Relaxed structures from a DFT study of these cases:
- a regular C-C bond with added 2 H near the interface of SiO2 on the polar faces of 4H-SiC (model 4)
- a regular C-C bond near the interface of SiO2 on the polar faces of 4H-SiC (model 4)

They can include metastable forms and reference structures, such as a clean host or a free molecule. Learned potentials proposed many of the starting structures, and made any amorphous part.

A periodic cell (C92H10O62Si118), relaxed in r2SCAN:
282
Lattice="11.0972 0 0 -0.4268 11.089 0 -0.2095 -0.4619 25.8273" pbc="T T T"
C 8.882 4.118 0.641
C 10.211 9.212 0.552
C 1.642 0.391 0.707
C 9.735 1.12 0.716
C 6.709 1.914 0.685
C 0.758 3.327 0.709
C 7.175 9.957 0.691
C 4.178 10.664 0.739
C 3.765 2.573 0.825
C 5.918 4.713 0.804
C 2.943 5.533 0.775
C -0.047 6.277 0.76
C 8.043 7.03 0.787
C 5.069 7.735 0.825
C 2.18 8.559 0.763
Si 6.313 0.149 1.255
Si 0.348 1.606 1.342
Si 8.448 2.369 1.295
Si 10.59 4.568 1.339
Si 1.677 6.787 1.303
Si 9.767 7.519 1.307
Si 0.802 9.746 1.308
Si 8.919 10.457 1.258
Si 3.346 0.84 1.373
Si 2.476 3.817 1.353
Si 7.625 5.302 1.367
Si 4.641 6.005 1.358
Si 6.768 8.235 1.386
Si 5.442 3.055 1.512
Si 3.839 8.97 1.513
C 6.348 0.129 3.195
C 0.362 1.601 3.232
C 8.469 2.35 3.21
C 10.6 4.56 3.233
C 1.66 6.794 3.218
C 9.763 7.528 3.216
C 0.794 9.728 3.213
C 8.912 10.463 3.182
C 3.353 0.849 3.263
C 5.475 3.061 3.346
C 2.488 3.816 3.253
C 7.622 5.296 3.258
C 4.653 6.019 3.261
C 6.774 8.257 3.267
C 3.808 8.989 3.346
Si 9.749 1.106 3.84
Si -0.055 6.295 3.845
Si 10.184 9.243 3.849
Si 7.202 9.987 3.846
Si 1.64 0.365 3.865
Si 6.778 1.834 3.883
Si 3.756 2.576 3.908
Si 0.78 3.328 3.867
Si 8.901 4.064 3.869
Si 5.923 4.801 3.907
Si 2.929 5.545 3.862
Si 8.061 7.026 3.87
Si 5.083 7.745 3.912
Si 2.074 8.502 3.882
Si 4.227 10.729 3.893
C 9.751 1.107 5.741
C 2.926 5.55 5.749
C -0.061 6.29 5.739
C 10.185 9.251 5.744
C 7.202 9.989 5.745
C 1.644 0.371 5.755
C 6.777 1.84 5.773
C 3.771 2.583 5.782
C 0.781 3.327 5.752
C 8.901 4.061 5.757
C 5.922 4.805 5.782
C 8.056 7.025 5.757
C 5.072 7.76 5.782
C 2.07 8.51 5.764
C 4.221 10.73 5.775
Si 11.036 -0.113 6.39
Si 8.056 0.614 6.402
Si 5.066 1.358 6.414
Si 2.06 2.101 6.394
Si 10.175 2.829 6.393
Si 7.201 3.567 6.405
Si 4.204 4.315 6.389
Si 1.215 5.055 6.373
Si 9.331 5.787 6.383
Si 6.348 6.532 6.4
Si 3.355 7.274 6.39
Si 0.363 8.015 6.386
Si 8.48 8.755 6.381
Si 5.5 9.493 6.401
Si 2.506 10.238 6.395
C -0.053 -0.101 8.293
C 8.055 0.615 8.302
C 5.063 1.358 8.31
C 2.058 2.116 8.279
C 10.17 2.829 8.296
C 7.196 3.568 8.303
C 4.205 4.315 8.27
C 1.213 5.057 8.258
C 9.324 5.784 8.276
C 6.339 6.538 8.28
C 3.355 7.278 8.278
C 0.363 8.019 8.281
C 8.484 8.755 8.276
C 5.503 9.496 8.299
C 2.51 10.244 8.289
Si 1.664 0.4 8.918
Si 6.774 1.84 8.937
Si 3.765 2.594 8.901
Si 0.772 3.346 8.91
Si 8.902 4.063 8.935
Si 5.91 4.813 8.891
Si 2.924 5.544 8.88
Si -0.065 6.281 8.886
Si 8.045 7.025 8.887
Si 5.061 7.774 8.913
Si 2.079 8.516 8.898
Si 10.189 9.266 8.904
Si 7.216 9.98 8.931
Si 4.218 10.717 8.939
Si 9.751 1.108 8.95
C 2.917 5.541 10.747
C 1.69 0.427 10.806
C 6.769 1.83 10.839
C 3.762 2.603 10.775
C 0.751 3.361 10.798
C 8.891 4.064 10.844
C 5.904 4.819 10.764
C -0.068 6.285 10.76
C 8.043 7.024 10.756
C 5.061 7.775 10.806
C 2.079 8.52 10.776
C 10.206 9.279 10.785
C 7.23 9.973 10.828
C 4.231 10.704 10.842
C 9.745 1.107 10.866
Si 9.762 7.539 11.333
Si 0.368 1.634 11.436
Si 5.476 3.089 11.358
Si 2.455 3.83 11.41
Si 7.599 5.304 11.41
Si 4.611 6.046 11.389
Si 1.645 6.782 11.353
Si 6.783 8.25 11.429
Si 0.83 9.794 11.394
Si 6.375 0.088 11.483
Si 3.432 0.897 11.479
Si 8.453 2.342 11.518
Si 10.581 4.603 11.495
Si 3.765 8.976 11.481
Si 8.927 10.455 11.52
H 4.238 3.801 12.932
C 9.754 7.571 13.149
C 5.163 3.285 13.173
C 1.641 6.79 13.191
C 0.896 9.895 13.246
C 0.365 1.664 13.298
C 2.31 3.929 13.301
C 7.556 5.313 13.293
C 4.571 6.068 13.264
C 6.796 8.204 13.321
C 6.42 -0.05 13.368
C 3.646 0.951 13.414
C 8.372 2.329 13.453
C 10.509 4.66 13.501
C 3.742 8.917 13.454
C 8.951 10.416 13.552
H 2.922 3.171 13.79
Si 8.125 7.018 13.823
Si 1.782 0.529 13.922
Si 5.832 4.873 13.89
Si 2.857 5.594 13.88
Si -0.037 6.525 13.947
Si 5.095 7.701 13.93
Si 1.895 8.475 13.95
Si 9.779 1.108 14.026
C 4.78 2.094 14.043
Si 0.682 3.393 13.982
Si 8.768 4.107 14.035
Si 10.381 9.159 13.95
Si 4.267 10.608 13.986
Si 7.208 9.854 14.074
Si 6.685 1.587 14.183
H 4.395 2.425 15.011
C 0.377 8.052 15.174
O 8.455 6.965 15.436
O 5.653 4.908 15.524
O 2.816 5.525 15.511
O 1.591 0.598 15.563
O 0.766 3.122 15.629
O 5.364 7.504 15.554
O 4.34 10.539 15.633
O 10.083 1.177 15.655
O 7.134 1.734 15.746
O 8.537 4.335 15.666
O 6.853 9.784 15.715
Si 0.468 1.611 16.199
H 0.356 8.119 16.255
Si 8.446 5.738 16.501
Si 5.602 6.212 16.522
Si 5.529 10.091 16.647
Si 2.908 5.486 17.119
Si 6.79 1.722 17.318
O 7.038 6.037 17.307
O 9.78 5.72 17.403
O 4.305 6.264 17.498
O 6.298 0.233 17.636
O 5.568 2.749 17.557
O 1.448 6.047 17.566
O 0.549 1.515 17.79
O 3.26 4.06 17.812
O 4.937 9.088 17.804
Si -0.029 6.193 18.241
O 8.049 1.947 18.31
Si 4.513 3.379 18.605
O -0.34 7.759 18.554
O 10.513 10.384 19.123
Si 0.258 0.876 19.242
Si 4.602 9.585 19.328
O 3.949 -0.296 19.412
O 3.768 2.268 19.468
O 5.446 4.271 19.615
O 0.02 5.245 19.574
Si -0.012 8.948 19.604
O 1.589 9 19.757
O 10.157 1.763 19.893
Si 8.539 1.948 19.866
O 1.619 0.913 20.115
O 5.945 10.015 20.063
Si 3.237 0.939 20.168
O 2.239 6.462 20.244
O 4.032 8.351 20.22
O 7.958 3.37 20.433
Si 2.525 8.014 20.635
O 7.986 0.75 20.817
Si 6.455 3.877 20.839
Si 1.068 5.454 20.772
O 8.247 9.251 20.939
O 10.575 8.475 21.069
Si 7.075 10.333 21.125
O 1.793 4.147 21.404
O 5.808 2.591 21.57
O 3.686 1.042 21.734
O 8.575 6.73 21.718
O 6.529 5.137 21.849
Si 9.159 8.239 21.792
O 0.386 6.173 22.052
O 2.136 8.208 22.213
Si 4.583 2.143 22.5
O 6.572 10.061 22.64
Si 7.481 6.091 22.736
O 3.783 3.487 22.925
Si 2.446 4.358 22.894
Si 1.392 7.016 23.041
O 2.619 5.94 23.294
O 6.63 7.361 23.37
O 9.197 8.543 23.398
Si 6.248 8.924 23.748
O 5.211 1.535 23.873
O 8.224 5.162 23.879
O 7.656 2.539 24.047
O 4.64 9.024 23.954
O 2.969 -0.345 24.14
O 0.986 1.427 24.106
O 10.123 3.259 24.088
O 1.484 3.917 24.089
O -0.018 10.053 24.071
O 0.338 7.46 24.189
Si 10.376 8.673 24.515
Si 8.651 3.726 24.574
Si 1.47 0.001 24.678
Si 0.472 2.844 24.691
Si 6.27 2.271 24.856
Si 3.466 9.625 24.875
O 7.046 9.43 25.067
O 5.738 3.831 25.212
O 2.454 8.328 25.201
H 9.532 0.668 25.443
H 2.768 5.082 25.512
H -0.26 5.798 25.492
H 7.793 6.572 25.523
H 3.621 2.124 25.559
H 4.802 7.28 25.56

A periodic cell (C92H10O62Si118, charge +2), relaxed in r2SCAN:
282
Lattice="11.0972 0 0 -0.4268 11.089 0 -0.2095 -0.4619 25.8273" pbc="T T T"
C 10.21 9.208 0.549
C 8.877 4.118 0.637
C 1.64 0.389 0.704
C 9.732 1.12 0.711
C 6.705 1.914 0.683
C 0.753 3.325 0.706
C 7.173 9.953 0.671
C 4.178 10.664 0.737
C 3.761 2.572 0.823
C 5.915 4.706 0.795
C 2.941 5.53 0.772
C -0.05 6.274 0.755
C 8.04 7.029 0.781
C 5.065 7.731 0.822
C 2.184 8.558 0.752
Si 6.308 0.155 1.25
Si 0.343 1.607 1.336
Si 8.442 2.372 1.289
Si 2.466 3.815 1.347
Si 10.583 4.566 1.333
Si 1.67 6.788 1.296
Si 9.762 7.522 1.301
Si 0.793 9.75 1.304
Si 8.916 10.459 1.251
Si 3.339 0.841 1.37
Si 7.622 5.304 1.363
Si 4.635 6.006 1.358
Si 6.763 8.236 1.379
Si 5.435 3.051 1.51
Si 3.838 8.976 1.512
C 6.348 0.125 3.193
C 0.359 1.594 3.23
C 8.466 2.345 3.208
C 10.597 4.554 3.231
C 1.658 6.789 3.213
C 9.759 7.521 3.212
C 0.792 9.723 3.209
C 8.908 10.458 3.178
C 3.352 0.843 3.263
C 5.472 3.055 3.346
C 2.485 3.809 3.251
C 7.618 5.291 3.256
C 4.652 6.013 3.26
C 6.773 8.254 3.263
C 3.808 8.985 3.346
Si 9.748 1.098 3.838
Si -0.056 6.286 3.842
Si 10.182 9.233 3.846
Si 7.202 9.98 3.848
Si 1.641 0.359 3.865
Si 6.779 1.828 3.885
Si 3.757 2.569 3.911
Si 0.779 3.319 3.866
Si 8.899 4.055 3.868
Si 5.922 4.791 3.91
Si 2.93 5.536 3.861
Si 8.059 7.018 3.871
Si 5.086 7.737 3.913
Si 2.074 8.495 3.881
Si 4.229 10.723 3.896
C 9.745 1.1 5.741
C 2.924 5.543 5.75
C -0.066 6.285 5.736
C 10.178 9.244 5.741
C 7.196 9.983 5.75
C 1.641 0.366 5.756
C 6.772 1.834 5.777
C 3.769 2.576 5.787
C 0.778 3.319 5.754
C 8.895 4.055 5.756
C 5.917 4.796 5.786
C 8.048 7.018 5.761
C 5.071 7.753 5.786
C 2.066 8.505 5.762
C 4.22 10.726 5.78
Si 8.052 0.606 6.409
Si 5.064 1.352 6.427
Si 2.063 2.094 6.403
Si 10.171 2.82 6.391
Si 7.198 3.558 6.414
Si 4.204 4.303 6.399
Si 1.212 5.046 6.371
Si 9.328 5.779 6.383
Si 6.344 6.516 6.414
Si 3.354 7.268 6.389
Si 0.36 8.007 6.384
Si 8.475 8.745 6.387
Si 5.498 9.485 6.411
Si 2.506 10.23 6.396
Si 10.606 10.966 6.387
C -0.059 -0.112 8.285
C 8.046 0.608 8.309
C 5.06 1.353 8.329
C 2.063 2.11 8.292
C 10.163 2.821 8.29
C 7.193 3.56 8.312
C 4.201 4.304 8.283
C 1.208 5.051 8.253
C 9.318 5.779 8.274
C 6.327 6.515 8.3
C 3.35 7.275 8.271
C 0.357 8.013 8.276
C 8.471 8.746 8.283
C 5.494 9.486 8.312
C 2.507 10.238 8.287
Si 1.656 0.391 8.915
Si 9.747 1.099 8.944
Si 3.77 2.591 8.939
Si 0.763 3.34 8.905
Si 8.898 4.062 8.937
Si 5.899 4.785 8.931
Si 2.916 5.547 8.873
Si -0.073 6.278 8.886
Si 8.032 7.013 8.899
Si 5.051 7.761 8.926
Si 2.071 8.513 8.895
Si 10.176 9.257 8.903
Si 7.203 9.977 8.945
Si 6.769 1.841 8.961
Si 4.208 10.713 8.957
C 2.914 5.547 10.726
C 1.679 0.407 10.793
C 9.753 1.09 10.849
C 3.76 2.601 10.838
C 0.744 3.352 10.782
C 8.898 4.065 10.839
C 5.89 4.763 10.821
C -0.07 6.279 10.758
C 8.028 7.004 10.767
C 5.051 7.751 10.817
C 2.074 8.515 10.768
C 10.19 9.263 10.782
C 7.216 9.967 10.844
C 6.776 1.832 10.86
C 4.218 10.701 10.863
Si 9.744 7.525 11.343
Si 0.369 1.624 11.427
Si 2.44 3.856 11.388
Si 7.583 5.283 11.438
Si 4.601 6.015 11.41
Si 1.64 6.784 11.353
Si 6.767 8.244 11.443
Si 0.811 9.778 11.389
Si 6.363 0.102 11.506
Si 3.388 0.888 11.5
Si 8.489 2.344 11.502
Si 5.458 3.035 11.512
Si 10.586 4.6 11.5
Si 3.756 8.963 11.49
Si 8.915 10.449 11.53
C 2.306 3.965 13.225
C 1.645 6.794 13.186
C 9.73 7.535 13.156
C 0.855 9.849 13.233
C 0.393 1.639 13.282
C 7.526 5.263 13.317
C 4.574 5.98 13.277
C 6.777 8.219 13.327
C 6.394 0.074 13.401
C 3.516 0.892 13.433
C 8.543 2.346 13.412
C 5.459 2.911 13.446
C 3.748 8.893 13.443
H 3.05 3.263 13.537
C 10.553 4.658 13.501
C 8.938 10.415 13.547
Si 8.094 6.995 13.846
Si 1.727 0.452 13.927
Si 2.851 5.579 13.879
Si 5.098 7.647 13.943
Si 9.839 1.097 14.019
Si 6.88 1.799 14.039
Si 0.736 3.363 13.973
Si 8.829 4.119 14.046
Si 5.794 4.722 13.953
Si -0.024 6.51 13.955
Si 1.889 8.46 13.959
Si 10.361 9.117 13.963
Si 4.251 10.597 13.996
Si 7.177 9.895 14.092
C 4.318 2.059 14.207
H 3.658 2.694 14.796
H 4.813 1.569 15.054
C 0.374 8.031 15.18
O 8.437 6.954 15.448
O 2.788 5.494 15.504
O 1.555 0.53 15.562
O 10.092 1.192 15.647
O 0.832 3.083 15.609
O 5.611 4.872 15.569
O 5.375 7.472 15.555
O 4.295 10.475 15.63
O 7.068 1.849 15.661
O 8.567 4.331 15.666
O 6.835 9.797 15.716
Si 0.482 1.591 16.211
H 0.35 8.087 16.262
Si 8.44 5.727 16.521
Si 5.586 6.189 16.548
Si 5.51 10.107 16.652
Si 2.882 5.483 17.123
Si 6.777 1.784 17.255
O 7.027 6.01 17.316
O 9.774 5.719 17.411
O 5.548 2.791 17.536
O 4.274 6.273 17.496
O 6.275 0.296 17.563
O 1.427 6.058 17.554
O 0.571 1.512 17.793
O 3.23 4.061 17.816
O 4.946 9.106 17.81
O 8.044 1.978 18.247
Si -0.039 6.195 18.256
Si 4.491 3.385 18.605
O -0.355 7.76 18.563
O 10.51 10.386 19.121
Si 0.252 0.878 19.246
Si 4.594 9.584 19.339
O 3.939 -0.3 19.419
O 3.763 2.257 19.455
O 5.415 4.281 19.618
O 0.018 5.235 19.576
Si -0.014 8.952 19.607
Si 8.522 1.965 19.815
O 1.588 8.995 19.752
O 10.139 1.774 19.857
O 5.946 10.018 20.049
O 1.608 0.917 20.127
Si 3.227 0.938 20.169
O 2.234 6.456 20.245
O 4.031 8.344 20.223
O 7.935 3.382 20.388
Si 2.521 8.009 20.632
O 7.968 0.768 20.77
Si 6.442 3.885 20.825
Si 1.066 5.444 20.773
O 8.253 9.275 20.94
O 10.578 8.482 21.077
Si 7.074 10.352 21.108
O 1.796 4.142 21.41
O 5.808 2.6 21.572
O 3.678 1.049 21.735
O 8.569 6.742 21.708
O 6.526 5.142 21.841
Si 9.155 8.25 21.784
O 0.38 6.164 22.053
O 2.132 8.206 22.213
Si 4.579 2.148 22.493
O 6.568 10.078 22.629
Si 7.476 6.099 22.721
O 3.786 3.489 22.942
Si 2.45 4.36 22.895
Si 1.387 7.01 23.032
O 2.616 5.942 23.303
O 6.631 7.368 23.371
O 9.188 8.543 23.398
Si 6.251 8.933 23.726
O 5.205 1.532 23.872
O 8.216 5.17 23.876
O 7.654 2.54 24.048
O 4.644 9.023 23.959
O 2.968 -0.342 24.141
O 0.979 1.427 24.105
O 10.12 3.267 24.088
O 1.489 3.92 24.099
O -0.021 10.05 24.072
O 0.341 7.457 24.193
Si 10.376 8.667 24.498
Si 8.646 3.734 24.557
Si 1.466 0.002 24.665
Si 0.47 2.848 24.678
Si 6.265 2.269 24.843
Si 3.467 9.628 24.863
O 7.041 9.448 25.06
O 5.735 3.833 25.215
O 2.45 8.332 25.206
H 9.53 0.668 25.438
H 2.766 5.079 25.508
H -0.261 5.797 25.487
H 7.792 6.565 25.516
H 3.617 2.122 25.556
H 4.797 7.278 25.556

A periodic cell (C92H10O62Si118, charge +2), relaxed in r2SCAN:
282
Lattice="11.0972 0 0 -0.4268 11.089 0 -0.2095 -0.4619 25.8273" pbc="T T T"
C 8.883 4.12 0.637
C 10.211 9.21 0.552
C 1.642 0.39 0.702
C 9.735 1.12 0.712
C 6.712 1.915 0.68
C 0.758 3.326 0.704
C 7.176 9.959 0.691
C 4.179 10.666 0.734
C 3.766 2.573 0.82
C 5.919 4.714 0.8
C 2.944 5.533 0.77
C -0.047 6.277 0.757
C 8.043 7.031 0.786
C 5.071 7.735 0.819
C 2.182 8.56 0.752
Si 6.314 0.151 1.246
Si 0.348 1.605 1.332
Si 8.45 2.371 1.285
Si 2.475 3.816 1.341
Si 10.591 4.567 1.331
Si 4.642 6.005 1.349
Si 1.677 6.787 1.29
Si 9.766 7.517 1.301
Si 0.803 9.745 1.298
Si 8.919 10.456 1.251
Si 3.346 0.84 1.362
Si 7.625 5.303 1.361
Si 6.769 8.235 1.379
Si 5.443 3.055 1.503
Si 3.84 8.97 1.5
C 6.347 0.128 3.191
C 0.36 1.598 3.227
C 8.468 2.35 3.205
C 2.486 3.813 3.247
C 10.598 4.557 3.231
C 1.658 6.79 3.211
C 9.76 7.522 3.215
C 0.792 9.723 3.208
C 8.911 10.461 3.18
C 3.351 0.846 3.258
C 5.474 3.06 3.342
C 7.622 5.293 3.257
C 4.653 6.016 3.257
C 6.773 8.254 3.266
C 3.807 8.984 3.34
Si 1.638 0.361 3.848
Si 9.746 1.105 3.826
Si 2.928 5.542 3.848
Si -0.057 6.29 3.835
Si 10.181 9.237 3.836
Si 7.2 9.985 3.834
Si 6.778 1.833 3.869
Si 3.755 2.574 3.892
Si 0.778 3.325 3.853
Si 8.9 4.062 3.861
Si 5.923 4.798 3.896
Si 8.058 7.023 3.863
Si 5.082 7.74 3.901
Si 2.072 8.496 3.867
Si 4.226 10.725 3.876
C 1.637 0.365 5.747
C 9.744 1.106 5.736
C 0.779 3.323 5.748
C 2.924 5.545 5.746
C -0.063 6.284 5.739
C 10.177 9.24 5.739
C 7.197 9.985 5.744
C 6.776 1.839 5.768
C 3.77 2.58 5.776
C 8.899 4.057 5.76
C 5.922 4.8 5.781
C 8.05 7.019 5.762
C 5.069 7.752 5.784
C 2.066 8.499 5.758
C 4.219 10.723 5.769
Si 8.048 0.61 6.39
Si 5.067 1.354 6.386
Si 2.057 2.098 6.368
Si 10.175 2.826 6.382
Si 7.2 3.564 6.397
Si 4.205 4.314 6.369
Si 1.214 5.049 6.363
Si 9.329 5.784 6.376
Si 6.343 6.523 6.399
Si 3.352 7.266 6.38
Si 0.357 8.008 6.372
Si 8.47 8.749 6.372
Si 5.498 9.483 6.383
Si 2.5 10.226 6.365
Si 10.594 10.965 6.357
C 11.013 -0.119 8.263
C 8.042 0.612 8.303
C 5.065 1.351 8.296
C 2.06 2.106 8.268
C 10.175 2.824 8.301
C 7.198 3.564 8.311
C 4.21 4.316 8.262
C 1.215 5.049 8.262
C 9.321 5.783 8.28
C 6.329 6.523 8.299
C 3.35 7.266 8.281
C 0.355 8.01 8.28
C 8.463 8.748 8.281
C 5.498 9.48 8.298
C 2.499 10.228 8.27
Si 1.622 0.375 8.826
Si 3.779 2.603 8.838
Si 9.74 1.101 8.926
Si 6.771 1.844 8.932
Si 0.78 3.341 8.904
Si 8.908 4.064 8.926
Si 5.91 4.795 8.904
Si 2.922 5.534 8.876
Si -0.066 6.273 8.881
Si 8.035 7.017 8.889
Si 5.051 7.76 8.915
Si 2.071 8.497 8.883
Si 10.167 9.248 8.885
Si 7.202 9.981 8.929
Si 4.217 10.7 8.875
C 1.611 0.383 10.732
C 3.777 2.591 10.747
C 9.735 1.096 10.845
C 0.782 3.347 10.817
C 8.91 4.069 10.846
C 5.895 4.783 10.809
C 2.93 5.514 10.76
C -0.061 6.274 10.767
C 8.025 7.017 10.771
C 5.045 7.771 10.831
C 2.072 8.496 10.776
C 10.171 9.258 10.777
C 7.193 9.985 10.848
C 4.203 10.7 10.824
C 6.765 1.842 10.852
Si 3.317 0.868 11.062
Si 9.75 7.514 11.335
Si 0.342 1.625 11.409
Si 5.464 3.055 11.444
Si 2.504 3.796 11.424
Si 7.604 5.293 11.415
Si 4.614 6.03 11.4
Si 1.655 6.75 11.361
Si 6.769 8.258 11.438
Si 0.793 9.737 11.358
Si 6.346 0.12 11.491
Si 8.477 2.351 11.488
Si 10.614 4.59 11.496
Si 3.742 8.975 11.488
Si 8.905 10.451 11.515
H 3.932 0.897 12.641
C 1.696 6.705 13.212
C 9.749 7.516 13.16
C 0.853 9.809 13.202
C 0.356 1.619 13.267
C 2.633 3.681 13.336
C 7.568 5.283 13.319
C 4.603 6.032 13.297
C 6.781 8.254 13.34
C 6.335 0.113 13.417
C 8.465 2.363 13.415
C 5.312 3.015 13.398
C 10.645 4.613 13.521
C 3.732 8.989 13.489
C 3.443 1.076 13.622
C 8.924 10.424 13.554
Si 5.828 4.778 13.838
Si 8.102 7.029 13.839
Si 1.636 0.414 13.887
C 3.783 2.635 13.884
Si 2.921 5.477 13.896
Si 5.095 7.717 13.931
Si 9.781 1.116 14.009
Si 6.752 1.849 14.015
Si 0.856 3.293 13.977
Si 8.864 4.112 14.039
Si -0.001 6.486 13.955
Si 1.894 8.431 13.954
Si 10.347 9.113 13.953
Si 7.157 9.941 14.093
Si 4.232 10.707 14.126
H 3.763 2.736 14.974
C 0.377 8.027 15.169
O 1.474 0.44 15.526
O 2.851 5.446 15.533
O 8.412 6.986 15.457
O 5.39 7.473 15.548
O 10.046 1.241 15.639
O 6.955 1.919 15.645
O 0.9 3.022 15.616
O 5.599 4.859 15.601
O 8.554 4.353 15.664
O 6.813 9.874 15.734
O 4.279 10.569 15.742
Si 0.461 1.549 16.194
H 5.67 4.027 16.173
H 0.372 8.089 16.251
Si 8.461 5.754 16.511
Si 5.588 6.304 16.619
Si 5.529 10.192 16.712
Si 2.867 5.503 17.149
Si 6.777 1.862 17.25
O 7.025 6.009 17.318
O 5.582 2.993 17.435
O 9.774 5.739 17.418
O 1.414 6.084 17.535
O 4.268 6.308 17.527
O 6.244 0.402 17.621
O 0.57 1.472 17.77
O 5.03 9.131 17.839
O 3.233 4.107 17.887
O 8.036 2.069 18.237
Si -0.042 6.215 18.273
Si 4.513 3.431 18.63
O -0.361 7.774 18.578
Si 0.273 0.886 19.245
O -0.563 10.396 19.16
O 3.894 2.172 19.349
O 3.934 -0.349 19.427
Si 4.618 9.567 19.376
O 5.446 4.29 19.641
O 0.031 5.233 19.57
Si -0.001 8.954 19.637
O 10.158 1.8 19.826
Si 8.542 1.995 19.813
O 1.603 8.976 19.755
Si 3.267 0.929 20.148
O 1.651 0.971 20.088
O 5.948 10.033 20.094
O 2.244 6.44 20.223
O 4.05 8.302 20.209
O 7.967 3.407 20.402
Si 2.535 7.987 20.636
O 7.991 0.779 20.734
Si 1.077 5.436 20.777
Si 6.476 3.895 20.863
O 8.274 9.29 20.941
O -0.506 8.483 21.099
Si 7.101 10.37 21.131
O 1.81 4.132 21.4
O 5.84 2.592 21.563
O 3.709 1.075 21.703
O 8.571 6.754 21.706
Si 9.162 8.258 21.803
O 6.536 5.156 21.859
O 0.395 6.164 22.047
O 2.15 8.19 22.208
Si 4.609 2.155 22.497
O 6.606 10.109 22.648
Si 7.488 6.12 22.742
O 3.819 3.506 22.904
Si 2.465 4.35 22.894
Si 1.396 7.007 23.046
O 2.622 5.932 23.296
O 6.633 7.392 23.358
O 9.191 8.545 23.409
Si 6.258 8.956 23.743
O 5.225 1.536 23.866
O 8.229 5.185 23.88
O 4.649 9.057 23.936
O 7.665 2.555 24.039
O 2.97 -0.33 24.134
O 0.954 1.415 24.099
O 10.134 3.293 24.081
O 1.518 3.886 24.088
O -0.006 10.037 24.064
O 0.336 7.449 24.187
Si 10.379 8.666 24.516
Si 8.657 3.744 24.568
Si 1.466 0 24.67
Si 0.472 2.842 24.683
Si 6.282 2.276 24.852
Si 3.468 9.636 24.863
O 7.052 9.446 25.068
O 5.741 3.833 25.209
O 2.458 8.334 25.189
H 9.532 0.665 25.439
H 2.772 5.08 25.506
H -0.265 5.796 25.489
H 7.793 6.572 25.522
H 3.623 2.123 25.553
H 4.807 7.281 25.553
